formula; system; method; remark; result
reaction Ru(MeCp)2* → Ru(cyclo[C(CH2)CHCHCHCH])(MeCp)* + H* on Ru(0001); -; RPBE//rev-vdW-DF2; this method puts whole depositions too far uphill; ΔrE for separately adsorbed species -0.96 eV
a-SiO2 with an OH site density of 4.1 sites/nm²; reaction O-H* + Ru(PhEt)(Et-chd) → O-Ru(PhEt)(Et-chd·H)* (Ru(PhEt)(Et-chd) = (1-ethyl-1,4-cyclohexadiene)(ethylbenzene)ruthenium), A = 1.45 nm² per cell; optB88-vdW//r2SCAN+rVV10; "not checked against measurements; one patch of a glass that a learned potential made; the slab has a lower form"; reaction energy with the products still adsorbed, referenced to the separated reactants -1.77 eV
MoOI2(a) → MoI2(a) + O(a) on the Mo(111) facet; -; optB88-vdW//rev-vdW-DF2; "this method puts whole depositions too far uphill; a bond is so stretched that an adsorbate may be little more than its pieces"; ΔrE for separately adsorbed species 0.11 eV
surface reaction CH2NH2(a) → CH2(a) + NH2(a) over Si-terminated PtSi(011) (axes b < a < c); -; r2SCAN+rVV10//rev-vdW-DF2; not checked against measurements; ΔrE for separately adsorbed species -0.52 eV
reaction Ti(CH3)(Cp)* → Ti(Cp)* + CH3* on Al-terminated Al3Ti(110); -; optB88-vdW//rev-vdW-DF2; this method puts whole depositions too far uphill; ΔrE for separately adsorbed species -0.17 eV
the reaction CH2C* + O* → CHC* + OH* on Rh(211); -; rev-vdW-DF2; not checked against measurements; ΔrE for separately adsorbed species -0.63 eV
a-Al2O3 with an OH site density of 7.2 sites/nm²; reaction OH* + PhCOOH → C7H5O2* + H2O (PhCOOH = benzoic acid), A = 1.11 nm² per cell; optB88-vdW//r2SCAN+rVV10; "not checked against measurements; one patch of a glass that a learned potential made; the slab has a lower form"; reaction energy with the products still adsorbed, referenced to the separated reactants -1.27 eV
WHCl5(a) → WCl5(a) + H(a) on the W(110) facet; -; RPBE//rev-vdW-DF2; "this method puts whole depositions too far uphill; a pose with a barely broken bond is lower"; ΔrE for separately adsorbed species -1.30 eV
bare (111) face of copper; "reaction HfCp(NMe2)3 → Hf(C5H5)(NMe2)2* + NMe2* (HfCp(NMe2)3 = (cyclopentadienyl)tris(dimethylamido)hafnium) at a full inhibitor layer of methanethiol (bound by MeSH → CH3S* + ½ H2; 6.1 per nm²), less one molecule per cell,, A = 1.48 nm² per cell"; optB88-vdW//r2SCAN+rVV10; "not checked against measurements; the inhibitors move aside, over an unknown barrier"; reaction energy with the products still adsorbed, referenced to the separated reactants -0.01 eV
otherwise Cl-covered Si(001)-2×1; "reaction SiHCl(g) → SiHCl* (addition to dangling bonds; the Si atom bridges the two sites) at the two atoms of one dimer (bare Si and bare Si), 2.36 nm² cell"; rev-vdW-DF2//r2SCAN+rVV10; not checked against measurements; reaction energy ΔEr with respect to the isolated reactants -2.99 eV
otherwise H-terminated 4H-SiC(0001) with bilayer steps; "reaction SiH2Cl* + H* → SiH2* + HCl(g) (elimination from an adsorbed fragment; the group's Cl leaves with the other site's H) at an atom of a step's edge and the lower terrace's nearest (C-SiH2Cl and Si-H), A = 2.62 nm² per surface cell"; rev-vdW-DF2//r2SCAN+rVV10; "not checked against measurements; the reference surface relaxed to a lower form"; "energy change of reaction, final state = separated products 1.43 eV; energy of reaction to the adsorbed products (desorption not included) 1.27 eV; desorption energy of the gaseous product 0.16 eV"
reaction Co(tmeda)Cl* → Co(tmeda)* + Cl* on Si-terminated CoSi2(111); tmeda: tetramethylethylenediamine; r2SCAN+rVV10//rev-vdW-DF2; this method puts whole depositions too far uphill; ΔrE for separately adsorbed species -0.41 eV
reaction Al(Me-amd)(CH3)2* → Al(Me-amd)(CH3)* + CH3* on Co(0001); Me-amd: N,N'-dimethylacetamidinate; rev-vdW-DF2; this method puts whole depositions too far uphill; ΔrE for separately adsorbed species -0.41 eV
otherwise clean Si(001)-2×1; reaction H* + H* → H2(g) (recombinative desorption) at facing atoms of two dimer rows (Ge-H and Ge-H), 2.36 nm² cell; HSE06-D3(BJ)//r2SCAN+rVV10; "not checked against measurements; a bare dimer is flat rather than buckled in some state; a state with two lone dangling bonds may have a lower, spin-polarized form"; "energy change of reaction, final state = separated products 1.07 eV; energy of reaction to the adsorbed products (desorption not included) 1.61 eV"
Ir–Cl bond scission in IrCl* to give Ir* and Cl* on I-modified Ir(111) (5.8 I adatoms per nm²); in-plane cell area 1.03 nm²; RPBE//rev-vdW-DF2; this method puts whole depositions too far uphill; ΔrE for separately adsorbed species -0.08 eV
a-HfO2 with an OH site density of 6.7 sites/nm²; "reaction [C6H5S]* + Hf(NMe2)4 → NMe2* + [C6H5S]Hf(NMe2)3 (Hf(NMe2)4 = tetrakis(dimethylamido)hafnium) at a full inhibitor layer of benzenethiol (bound by PhSH + OH* → C6H5S* + H2O; 4.2 per nm²), A = 1.19 nm² per cell"; HSE06-D3(BJ)//r2SCAN+rVV10; "not checked against measurements; one patch of a glass that a learned potential made"; "reaction energy with the products still adsorbed, referenced to the separated reactants -0.66 eV; reaction energy including product desorption, relative to the separated reactants 0.22 eV"
the reaction CH4* → CH3* + H* on Si-terminated tetragonal WSi2(112); -; RPBE//rev-vdW-DF2; not checked against measurements; ΔrE for separately adsorbed species -0.76 eV
clean (100) surface of TiN; "reaction MoOF4 → MoOF3* + F* at a full inhibitor layer of acetic acid (bound by AcOH → C2H3O2* + ½ H2; 5.6 per nm²), A = 1.78 nm² per cell"; rev-vdW-DF2//r2SCAN+rVV10; "not checked against measurements; other bonds change too; the inhibitors move aside, over an unknown barrier"; reaction energy with the products still adsorbed, referenced to the separated reactants -0.74 eV
H2(a) → 2 H(a), CoAl(110), Al/Co termination; -; optB88-vdW//rev-vdW-DF2; not checked against measurements; ΔrE for separately adsorbed species -1.30 eV
the reaction SiHN(CH3)2* → N(CH3)2* + SiH* on Si-terminated TiSi(210) (axes b < c < a); -; r2SCAN+rVV10//rev-vdW-DF2; not checked against measurements; ΔrE for separately adsorbed species 0.66 eV
SiH2N(CH3)2(a) → SiHN(CH3)2(a) + H(a) on the Si-terminated (112) face of the tetragonal polymorph of MoSi2; -; RPBE//rev-vdW-DF2; "not checked against measurements; the surface itself rearranges"; ΔrE for separately adsorbed species -0.20 eV
decomposition of chemisorbed or physisorbed SiHI to surface-bound SiH and I on Ni/Si-terminated NiSi(111); -; rev-vdW-DF2; not checked against measurements; ΔrE for separately adsorbed species -0.93 eV